Calculated properties

alpha-quartz silicon(IV) oxide (P3_221), Cu_Si defect, spin magnetic moments of 2 and 1 μB in charge states -1 and -2, respectively
functional: HISS
remark: from an extrapolated curve; such barriers missed their lab check, and real ones can be far lower
classical capture barrier from the configuration-coordinate curves (electron capture at charge -1): 2.20 eV

amorphous Al2O3 surface with OH at an areal density of 7.2 nm⁻², Cl atom (bonded to Si; accepting 2 H bonds from O) of intact adsorbed SiH3Cl, surface coverage 0.90 nm⁻²
functional: r²SCAN+rVV10
remark: one small patch, and a learned potential made the glass; the surface is metastable, as it has a lower form; a bond of the surface opens
bond length Cl-Si: 2.33 Å
shortest hydrogen-bond length from H to its acceptor (accepted from O): 2.14 Å
height above the adsorbate-free surface's top heavy atom: 0.3 Å

pre-reactive complex for gas-phase ligand exchange between IrF6 and SiH2Cl2 to form IrClF5 and SiH2ClF, multiplicity = 4
functional: ωB97X-D3(BJ)
Si-F distance (bond that the reaction forms): 1.71 Å
Si-F Mayer bond order (bond that the reaction forms): 0.73

gas-phase electron-impact dissociative ionization SnF(OH)2 + e⁻ → F⁺ + Sn(OH)2 + 2e⁻
functional: r²SCAN-D4//ωB97X-D3(BJ)
remark: not checked against measurements
thermochemical threshold energy at 0 K: 20.60 eV

CH3N(C)CH2CH(CH2)O adsorbed on Ni(111)
functional: rev-vdW-DF2
shortest bond from adsorbate C to surface Ni: 1.84 Å
shortest bond from adsorbate O to surface Ni: 1.92 Å
longest C-N bond length within the adsorbate: 1.47 Å
longest C-C bond length within the adsorbate: 1.53 Å
C-O bond length within the adsorbate: 1.45 Å

adsorbate-free amorphous HfO2, reaction [C2H6N]* + MoO2Cl2 → Cl* + [C2H6N]MoO2Cl at a full inhibitor layer of (dimethylamino)trimethylsilane (bound by SiMe3(NMe2) → SiC3H9* + C2H6N*; 0.8 per nm²), lateral cell area 1.19 nm², under 10 Pa of gas
functional: transition-state theory on HSE06-D3(BJ)//r²SCAN+rVV10
remark: not checked against measurements; from a constrained structure, not a true saddle; one patch of a glass that a learned potential made; with estimated vibrations
Arrhenius activation energy of the reaction from the adsorbed state (400 °C): 1.36 eV
log10 of the rate constant of the reaction from the adsorbed state in s⁻¹ (400 °C): 3.0
log10 of the reaction probability per collision (400 °C): -1.8

clean Cu(111) surface, reaction RuO4 → RuO3* + O* at a full inhibitor layer of 1,2,4-triazole (bound by triazole → C2H2N3* + ½ H2; 5.4 per nm²), less one molecule per cell,, lateral cell area 1.48 nm², under 10 Pa of gas
functional: transition-state theory on rev-vdW-DF2//r²SCAN+rVV10
remark: not checked against measurements; an unconfirmed saddle; the inhibitors move aside, over an unknown barrier; the product can fall back, so it assumes a further step that takes 1 s; with estimated vibrations
log10 of the net rate per site in s⁻¹, ignoring competing reactions (150 °C): -8.8
log10 of the net rate per site in s⁻¹, ignoring competing reactions (250 °C): -7.0
log10 of the net rate per site in s⁻¹, ignoring competing reactions (350 °C): -5.7

o-HfO2:Ce (Pca2₁, 6.25% of cations) with the dopants filling successive neighbouring cation planes stacked along [010], relaxed lattice, Hf30Ce2O64 simulation cell
functional: r2SCAN
lattice constant a: 5.269 Å
lattice constant b: 5.059 Å
lattice constant c: 5.087 Å

non-crystalline InGaZnO4, In atom (bonded to 6 O; 3.04 Å from the defect) at interstitial H (charge +1; as a hydroxyl; nearest metals Zn at 2.3 Å, Ga at 2.4 Å, Zn at 2.8 Å, In at 3.0 Å and Ga at 3.1 Å)
functional: LAK on r²SCAN geometries
remark: such values missed their lab check, which had only other elements; a learned potential made the glass; the structure isn't a minimum in HSE06; includes a lasting rearrangement of the glass
quadrupole coupling C_Q of ¹¹⁵In: 98 MHz

gas-phase reaction SeH(NCO) → Se + HNCO
functional: transition-state theory on CCSD(T)//PBE0-D3(BJ)
remark: not checked against measurements; the products need a change of spin
log10 of the high-pressure rate constant in s⁻¹ (200 °C): -6.4
log10 of the high-pressure rate constant in s⁻¹ (300 °C): -3.0
log10 of the high-pressure rate constant in s⁻¹ (400 °C): -0.5

wurtzite ZnO doped with 16.7% Mg on the cation sites, (0001) film, +3% biaxial strain, one Zn40Mg8O48 SQS
functional: PBEsol
remark: not checked against measurements
electromechanical coupling kt²: 20.9 %

H2O(ads) → OH(ads) + H(ads) on hexagonal MoSi2(10-11) (Si termination)
functional: optB88-vdW//rev-vdW-DF2
remark: the same calculation in rev-vdW-DF2 missed its lab check
activation barrier from the adsorbed reactant: 0.39 eV
energy of the transition state relative to the gas-phase reactant: 0.01 eV

SiCl2CH3 on Ir(111)
functional: rev-vdW-DF2
shortest bond from adsorbate Si to surface Ir: 2.30 Å
shortest bond from adsorbate Cl to surface Ir: 2.49 Å
C-H bond length within the adsorbate: 1.10 Å
C-Si bond length within the adsorbate: 1.87 Å
longest Si-Cl bond length within the adsorbate: 2.23 Å

non-crystalline In2O3, In atom (neighbours O at 2.09, 2.14, 2.19, 2.19 and 2.64 Å; H at 1.85 Å; nearest metal In at 3.12 Å; 1.85 Å from the defect) at an O vacancy holding one H (charge +1; as H on metal; the missing O was bonded to 3 In; nearest metals In at 1.6 Å, In at 2.2 Å, In at 2.4 Å, In at 3.1 Å and In at 3.8 Å)
functional: LAK on r²SCAN geometries
remark: such values missed their lab check, which had only other elements; a learned potential made the glass; includes a lasting rearrangement of the glass
quadrupole coupling C_Q of ¹¹⁵In: -206 MHz
field-gradient asymmetry η: 0.60

amorphous mixed oxide of indium, gallium and zinc in the atomic proportions 2:1:1, O atom (bonded to 2 In and 1 Zn at 1.95 to 2.13 Å), pristine structure from quench run 7
functional: r²SCAN with semicore states
remark: such values missed their lab check; a learned potential made the glass
quadrupole coupling C_Q of ¹⁷O: -2.57 MHz

o-Hf0.5Zr0.5O2(100) on a-SiO2, interstitial H (charge +1; 0.4 Å into the orthorhombic Hf0.5Zr0.5O2 from the interface; nearest its centre are H at 0.0 Å, O at 1.0 Å and O at 2.1 Å) in a stack
functional: PBEsol on HSE06 geometries
remark: atoms' shifts narrowly missed their lab check; one small model of the interface; the alloy is an ordered stand-in
initial-state O 1s binding-energy shift caused by the defect (one atom 1.0 Å from the defect's centre): 1.28 eV
initial-state O 1s binding-energy shift caused by the defect (one atom 2.1 Å from the defect's centre): 0.37 eV
initial-state O 1s binding-energy shift caused by the defect (one atom 2.2 Å from the defect's centre): 0.24 eV
initial-state O 1s binding-energy shift caused by the defect (one atom 2.3 Å from the defect's centre): 0.29 eV
initial-state Zr 3d binding-energy shift caused by the defect (one atom 2.6 Å from the defect's centre): 0.40 eV
initial-state Hf 4f binding-energy shift caused by the defect (one atom 2.7 Å from the defect's centre): 0.24 eV